Calculated properties

Calculations on Y on Al's site next to Zn on Al's site in wurtzite AlN (P63mc) (charge 0, spin 1/2, about Cs symmetry, nucleus: N with 4 Al at 1.89 to 1.90 Å, 2.99 Å from the atom with the most spin, mean of 2 alike) with r2SCAN on HSE06 geometries (remark: in a test radical the isotropic part was over 25% off the all-electron value) yield an isotropic part of the nitrogen-14 hyperfine tensor of 1.93 MHz and an axial part b of the ¹⁴N hyperfine interaction (A∥ = a_iso + 2b) of 1.29 MHz.

Calculations on a polar Pca2_1 HfO2(001) slab between the Ti faces of two TiC(111) electrodes shorted together (d = 8 cation planes, B1-phase TiC strained to be commensurate with the film, one domain, abrupt junctions, P referred to the cubic fluorite parent phase) with spin-polarized r2SCAN+rVV10 on geometries relaxed without spin (remark: the same calculation in HSE06 missed its lab check; the film became distorted at an interface) yield an electron Schottky barrier height with polarization pointing away from the interface of 1.13 eV, an electron Schottky barrier height with polarization pointing toward the interface of 0.55 eV, a Schottky barrier for holes ΦBp (P away from the contact) of 3.79 eV and a hole SBH at the interface on the head side of the polarization vector of 4.37 eV.

With harmonic transition-state theory on rev-vdW-DF2, we obtain for the reaction Ti(CH2)(CH3)Cp2* → Ti(CH3)Cp2* + CH2* on Si-terminated C49-TiSi2(021) (axes a < c < b) (remark: this method missed its lab check on barriers) a log10 of the forward rate constant in s⁻¹ at 200 °C of 3.9, a log10 of the forward rate constant in s⁻¹ at 300 °C of 5.4, a log10 of the forward rate constant in s⁻¹ at 400 °C of 6.4 and a log10 of the reverse rate constant in s⁻¹ at 300 °C, per site at unit coverages of 7.3.

Calculations on PtAl2 (platinum dialuminide) (Fm-3m) (fluorite lattice, [100] tensile loading under constant 8 GPa hydrostatic confinement, all other strains free to relax, stress and strain as increments from the hydrostatic preload) with r²SCAN yield a strain perpendicular to both the pulling direction and [010] at 1% axial extension of -0.4 %, a strain perpendicular to both the pulling direction and [010] at 2.5% axial extension of -1.0 %, a strain perpendicular to both the pulling direction and [010] at 5% axial extension of -2.0 % and a strain perpendicular to both the pulling direction and [010] at 7.5% axial extension of -2.9 %.

With HSE06, we obtain for Ir on Si's site in β-Si3N4 (P63/m) (charge -1, spin 1, about Cs symmetry, nucleus: Si with 4 N at 1.67 to 1.79 Å, 2.8 Å from the atom with the most spin) (remark: the ground state is unsure; the isotropic part lacks core polarization) a ²⁹Si Fermi contact term of 4.43 MHz and an anisotropic ²⁹Si hyperfine constant b (A∥ = a + 2b) of -0.79 MHz.

Calculations on Al diffusion along the coincidence interface of Mo(110) with β-Si3N4(0001) (matched at 15:2 surface cells, rotated by 19.5°, Si3N4 strained by 3.6% and 1.5%) with RPBE (remark: the same calculation in r2SCAN missed its lab check; an idealized interface) yield an energy change on segregation from the lowest-energy site in bulk Mo (negative if energetically favourable) of -0.34 eV.

With DD-PBE0 on HSE06 geometries, we obtain for gold incorporated on the silicon sublattice in zinc-blende GeSi (F-43m) (an ordered alloy, charge +1, spin 1, about C1 symmetry, nucleus: Ge with 3 Si at 2.38 to 2.41 Å and 1 Au at 2.49 Å, 2.49 Å from the atom with the most spin) (remark: the ground state is unsure) an atomic spin population (Voronoi partitioning) of 0.199 electrons.

With rev-vdW-DF2, we obtain for hfac* + N2H4* → Hhfac* + NH2NH* on Rh(100) (Hhfac: hexafluoroacetylacetone (enol), hfac: hexafluoroacetylacetonate) (remark: this method missed its lab check; a lower minimum lies just before the saddle) a transition-state energy relative to the separately adsorbed reactants of 0.11 eV.

With r2SCAN+rVV10, we obtain for zinc-doped wurtzite BeO (16.7% of cation sites) (stress-free, single Be40Zn8O48 special quasirandom structure, collective polarization reversal through the hexagonal-BN-like intermediate) a volume per cation site (TS) of 17.20 Å3, a transition-state c/a ratio of 1.834 and a calculated electronic band gap (at the transition state) of 4.60 eV.

With PBEsol on HSE06 geometries, we obtain for a copper interstitial paired with sulfur incorporated on the oxygen sublattice in monoclinic hafnium(IV) oxide (P21/c) (charge 0, spin 1/2, on the O site with 3 Hf at a mean 2.08 Å, about C1 symmetry, nucleus: O with 4 Hf at 2.10 to 2.26 Å and 1 Cu at 2.31 Å, 2.31 Å from the atom with the most spin) (remark: this charge is never the stable one) an isotropic part of the ¹⁷O hyperfine tensor of -49.3 MHz, an anisotropic part b of the ¹⁷O hyperfine interaction (A∥ = a_iso + 2b) of -10.7 MHz, a ¹⁷O quadrupolar coupling constant CQ of 1.34 MHz and an atomic spin population (Voronoi partitioning) of 0.081 electrons.

With HSE06, we obtain for a hydrogen interstitial paired with yttrium incorporated on the zirconium sublattice in HfZrO4 (hafnium zirconate) (Pc) (polar orthorhombic phase, Hf and Zr in alternate (001) planes, charge -1, spin 1/2, about C1 symmetry, nucleus: Zr with 7 O at 2.05 to 2.25 Å, 3.53 Å from the atom with the most spin) (remark: not checked against measurements; this charge is never the stable one) a ⁹¹Zr quadrupole coupling constant CQ of -22.5 MHz and an electric field gradient asymmetry parameter of 0.41.

Calculations on W_Ga with an additional F near the a-SiO2/a-InGaZnO4 interface, model 2 (2.5 angstroms inside the InGaZnO4 (amorphous) from interface 1) with HISS (remark: one site in one model; includes a wider rearrangement of the stack; a lower state of another sort isn't counted; not checked against measurements) yield an energy gain on capture of a free F atom (positive if bound), Fermi level at the a-InGaZnO4 valence band maximum of 1.38 eV and a fluorine binding energy (positive when bound, relative to the free atom) for a midgap Fermi level in amorphous InGaZnO4 of 3.16 eV.

With r2SCAN+rVV10, we obtain for a C atom (in a molecule with no bond to the surface; bonded to H and 2 C; one of 5 alike) of intact adsorbed benzaldehyde on hydroxyl-terminated α-Al2O3(0001) at a bridging OH coverage of 15.3 nm⁻² (0.73 nm⁻² coverage) a d_C-H of 1.08 angstrom, a shortest C–C bond length of 1.39 angstrom, a longest C–C bond length of 1.40 angstrom and a z − z(top heavy atom of the adsorbate-free surface) of 3.0 angstrom.

Calculations on palladium incorporated on the titanium sublattice in antiferrodistortive strontium titanium trioxide (charge -2, spin 1, about Ci symmetry, nucleus: Ti with 6 O at 1.80 to 2.02 Å, 3.9 Å from the atom with the most spin, mean of 4 alike) with r2SCAN on HSE06 geometries (remark: some of the distortion may be the host's own) yield an atomic spin population (Voronoi partitioning) of 0.028 electrons.

Calculations on IrSi (Pnma) (MnP-type structure, axes b < a < c, in shear on (100) along [010], other stresses relaxed) with RPBE (remark: not checked against measurements) yield a critical engineering shear strain at the stress peak of 17.5 %.

Calculations on an Cl-decorated N vacancy near the SiO2/Si3N4 interface (1.1 angstroms inside the SiO2 (amorphous) from interface 1) with TASK (remark: one site in one model; shallow levels aren't counted) yield a thermodynamically stable charge state for EF at the a-Si3N4 CBM of 0.00 e.